At the TASK level, a regular Si-Si bond near the interface of SiO2 on Si(001) (model 3) (1.5 Å into the Si from interface 1, at a site bonded to 1 O + 3 Si) (remark: one site in one model; one charge is only metastable; the same calculation in HSE06 missed its lab check) shows a Fermi energy relative to the Si VBM at which charge states +2 and 0 are equally stable of -1.11 eV. At the HSE06 level, a Si vacancy near the interface of HfO2 on Si(001) (8.5 Å into the Si from interface 1, the upper (001) face of Si against HfO2, at a site bonded to 4 Si) (remark: one site in one model; one charge is only metastable; this method missed its lab check) shows a Fermi energy relative to the Si VBM at which charge states +2 and +1 are equally stable of -0.21 eV, an E_CBM(Si) − ε(+2/+1) of 1.34 eV, a (+2/+1) charge transition level above the VBM of amorphous HfO2 of 2.06 eV and an energy from the +2/+1 transition level up to the amorphous HfO2 CBM of 3.49 eV. At the r²SCAN level, interstitial H near the interface of HfO2/SiO2 on Si(110) (2.7 Å into the amorphous SiO2 from interface 4, the lower (110) face of Si against SiO2, bonded to 1 O at charge +1, bonded to 1 H at charge -1) (remark: one site in one model; the defect moves or rebonds away from this site; its depth differs with its charge; the same calculation in HSE06 missed its lab check) shows a Fermi energy relative to the Si VBM at which charge states +1 and -1 are equally stable of 0.52 eV. At the HSE06 level, near-interface N vacancy in Si3N4/Si(111) (2.2 Å into the amorphous Si3N4 from interface 2, at a site bonded to 3 Si) (remark: one site in one model; this method missed its lab check) shows a Fermi energy relative to the Si VBM at which charge states +1 and -1 are equally stable of 0.28 eV, an E_CBM(Si) − ε(+1/-1) of 0.84 eV, a (+1/-1) charge transition level above the VBM of amorphous Si3N4 of 1.61 eV and an energy from the +1/-1 transition level up to the amorphous Si3N4 CBM of 2.84 eV. According to r²SCAN, interstitial H near the interface of Si4O5N2 on Si(001) (1.9 Å into the amorphous Si4O5N2 from interface 2, bonded to 1 N at charge +1, bonded to 1 Si at charge -1) (remark: one site in one model; a metastable level in HSE06; its depth differs with its charge; the same calculation in HSE06 missed its lab check) has a Fermi energy relative to the Si VBM at which charge states 0 and -1 are equally stable of 0.54 eV.